First-principles data

Compound & Space group & System & Method & Result \\
\hline
BiGaO3 & R-3c & - & GGA-PBEsol & density 9.360 g/cc; average nearest-neighbour interatomic distance 2.053 Å; lattice constant a 5.525 Å; cell parameter along the c axis 13.15 Å; mean distance d_avg of the 3 nearest atoms from the Bi site 2.339 Å \\
C3H12AlN & R3m & +3.6% biaxial strain in the (11-20) plane & DFT-LDA & volume per atom 8.6 Å³ per atom \\
ZrAl₂ (zirconium dialuminide) & I4₁/amd & - & PET-OMat-S (machine-learned potential) & lowest zone-center optical phonon frequency (negative if imaginary) 103.8 cm-1 \\
alpha-Pd₃Nb & - & -1.2% biaxial strain in the (001) plane & PBEsol+DMFT & calculated band gap 0.00 eV \\
Co₃Fe₅ & I4/mmm & - & HSE & net spin moment 2.55 μ_B/atom \\
AgCuSe (silver copper selenide) & P6₃/mmc & - & HSE & DOS near EF (about ±0.2 eV) 0.014 states/eV per atom \\
Mg₂Ge₂BiSb₃ & C2 & - & HSEsol & calculated direct band gap 0.547 eV \\
FeRuP₄ & P2/m & - & r²SCAN & volume per atom 13.6 Å³ per atom \\
SiTe₂ (silicon ditelluride) & Pa3̄ & +0.8% uniaxial strain along [111] & PET-OMAD-S (machine-learned potential) & volume per atom 25.6 Å³ per atom \\
Pd₅Hf & Cmmm & - & HSEsol & calculated band gap 0.00 eV \\
PbMgSe2 & R-3m & P-1 order with 50% unlike pairs & GGA-PBEsol & heat of formation -0.86 eV atom⁻¹ \\
FeCoB2 & Pmc21 & - & AM05 & net spin moment 0.25 μ_B/atom \\